Simulation summary

an O vacancy near the interface of orthorhombic Hf0.5Zr0.5O2(100) on amorphous SiO2 (1.8 Å into the amorphous SiO2 from interface 1, total charge 0, reaction: Si-Si + a free H atom → Si• + H-Si, or a bridge of H) was studied in r2SCAN+rVV10 (remark: one path at one site in one model; an end point may not be fully relaxed; may include a change elsewhere in the stack; the path dips below its end; not checked against measurements), where its energy of the final state relative to the neutral site alone and a free H atom equals -0.54 eV.